DFT results

CoAuSb₂ (cobalt gold antimonide) (P3̄m1, #164)
functional: r2SCAN + SOC
orbital moments (spins along c, Co): 0.028 μB
orbital moments (spins along a, Co): 0.041 μB

MnNi₆Ge (manganese nickel germanide) (P4/mmm, #123)
functional: r2SCAN + SOC
orbital moments (spins along c, Mn): 0.014 μB
orbital moments (spins along a, Mn): 0.015 μB

Ca₂MnTiO₆ (calcium manganese titanium oxide) (I4/m, #87)
functional: r2SCAN + SOC
orbital moments (spins along c, Mn): -0.014 μB
orbital moments (spins along a, Mn): -0.015 μB

Ta-Mo-Fe compound Ta₆MoFe₅ (Cmmm, #65)
functional: r2SCAN + SOC
orbital moments (spins along c, Mo): -0.014 μB
orbital moments (spins along b, Mo): -0.011 μB

V-Co-Pd compound VCo₂Pd (R3̄m, #166)
functional: r2SCAN + SOC
orbital moments (spins along a, Pd): 0.009 μB

Cr5Mn4 (I4/mmm)
functional: r2SCAN + SOC
orbital moments (spins along c, Mn): 0.008 μB
orbital moments (spins along a, Mn): 0.007 μB

AgV₂Te₄ (silver vanadium telluride) (I4₁/amd, #141)
functional: r2SCAN + SOC
orbital moments (spins along c, Te): 0.008 μB
orbital moments (spins along a, Te): 0.007 μB

Fe-Ga-Al compound Fe₅Ga₂Al (I4/mmm, #139)
functional: r2SCAN + SOC
orbital moments (spins along c, Ga): -0.004 μB
orbital moments (spins along c, Al): -0.004 μB
orbital moments (spins along a, Ga): -0.002 μB
orbital moments (spins along a, Al): -0.001 μB

Ca₃MnO₄ (calcium manganese oxide) (C2/m, #12)
functional: r2SCAN + SOC
orbital moments (spins along [0.18 −0.03 1], Mn): 0.002 μB
orbital moments (spins along [1 −0.20 −0.35], Mn): 0.002 μB

TiCoNiSi (F-43m)
functional: r2SCAN + SOC
orbital moments (spins along [1 −1 1], Ti): 0.009 μB
orbital moments (spins along [110], Ti): -0.002 μB
orbital moments (spins along [110], Co): 0.039 μB

Ca₂FePt₃Si₄ (calcium iron platinum silicide) (P4̄m2, #115)
functional: r2SCAN + SOC
orbital moments (spins along c, Fe): 0.017 μB
orbital moments (spins along a, Fe): 0.115 μB

V-Cr-Rh compound VCrRh₆ (P6̄m2, #187)
functional: r2SCAN + SOC
orbital moments (spins along c, Cr): 0.008 μB
orbital moments (spins along a, Cr): 0.011 μB

Na₃CrCl₆ (sodium chromium chloride) (P3̄1c, #163)
functional: r2SCAN + SOC
orbital moments (spins along c, Cr): -0.017 μB

Fe-Pt compound Fe₅Pt (P4/mmm, #123)
functional: r2SCAN + SOC
orbital moments (spins along c, Pt): 0.110 μB
orbital moments (spins along a, Pt): 0.124 μB

KMnScTe3 (Cmcm)
functional: r2SCAN + SOC
orbital moments (spins along [−0.08 1 0], Mn): 0.041 μB
orbital moments (spins along [1 0.01 0], Mn): 0.042 μB

Ni-Pt compound Ni₅Pt₂ (C2/m, #12)
functional: r2SCAN + SOC
orbital moments (spins along [1 0 −0.64], Pt): 0.103 μB
orbital moments (spins along [0.41 0 1], Pt): 0.100 μB

Fe-Co-Ni compound Fe₄Co₄Ni₅ (I4/m, #87)
functional: r2SCAN + SOC
orbital moments (spins along c, Fe): 0.056 μB
orbital moments (spins along a, Fe): 0.053 μB

Co6GeSi (P4/mmm)
functional: r2SCAN + SOC
orbital moments (spins along c, Si): -0.004 μB
orbital moments (spins along a, Si): -0.003 μB

Gd₂(C₃H₂O₆)₃·6H₂O (R32, #155)
functional: r2SCAN + SOC
orbital moments (spins along c, Gd): 0.013 μB
orbital moments (spins along a, Gd): 0.013 μB

Zn4MnSe4S (Imm2)
functional: r2SCAN + SOC
orbital moments (spins along a, Mn): 0.011 μB
orbital moments (spins along c, Mn): 0.008 μB

Fe₄Ni₂GeSi (P4̄m2, #115)
functional: r2SCAN + SOC
orbital moments (spins along c, Si): -0.003 μB
orbital moments (spins along a, Si): -0.003 μB

SrPdIrO₆ (strontium palladium iridium oxide) (P3̄1c, #163)
functional: r2SCAN + SOC
orbital moments (spins along c, Ir): -0.028 μB
orbital moments (spins along c, O): 0.016 μB
orbital moments (spins along [1 −1 0], Ir): -0.002 μB
orbital moments (spins along [1 −1 0], O): 0.012 μB

K2PbMnCl6 (C2/m)
functional: r2SCAN + SOC
orbital moments (spins along [1 0 0.63], Mn): 0.006 μB
orbital moments (spins along b, Mn): 0.006 μB

Mn-Pd-Pt compound MnPd₁₄Pt (Amm2, #38)
functional: r2SCAN + SOC
orbital moments (spins along a, Mn): 0.019 μB
orbital moments (spins along a, Pt): 0.132 μB
orbital moments (spins along c, Mn): 0.019 μB
orbital moments (spins along c, Pt): 0.140 μB

half-Heusler GdNiBi
functional: r2SCAN + SOC
orbital moments (spins along [1 −1 1], Gd): -0.003 μB
orbital moments (spins along [110], Gd): -0.007 μB

Ta-Fe-Ru compound Ta₃Fe₂Ru (P4/mmm, #123)
functional: r2SCAN + SOC
orbital moments (spins along a, Ru): 0.005 μB

Ti-Mn-Ru-Rh compound TiMnRuRh (F4̄3m, #216)
functional: r2SCAN + SOC
orbital moments (spins along [1 −1 1], Mn): 0.017 μB
orbital moments (spins along [1 −1 1], Ru): 0.006 μB
orbital moments (spins along [1 −1 1], Rh): 0.017 μB
orbital moments (spins along [110], Mn): 0.019 μB

Ba₃IrO₆ (barium iridium oxide) (C2/m, #12)
functional: r2SCAN + SOC
orbital moments (spins along [304], Ir): -0.020 μB
orbital moments (spins along b, Ir): -0.026 μB

Mn-Ni-Al compound MnNi₆Al (P4/mmm, #123)
functional: r2SCAN + SOC
orbital moments (spins along c, Mn): 0.013 μB
orbital moments (spins along a, Mn): 0.013 μB

Ti₂Mn₂Ir₂GaGe (P4̄m2, #115)
functional: r2SCAN + SOC
orbital moments (spins along c, Mn): 0.044 μB
orbital moments (spins along a, Mn): 0.026 μB
orbital moments (spins along a, Ir): -0.006 μB

Sc6FeS2 (P-62m)
functional: r2SCAN + SOC
orbital moments (spins along c, Fe): 0.041 μB
orbital moments (spins along a, Fe): 0.036 μB

Cr-Au compound CrAu₅ (Cmmm, #65)
functional: r2SCAN + SOC
orbital moments (spins along b, Cr): -0.026 μB
orbital moments (spins along a, Cr): -0.029 μB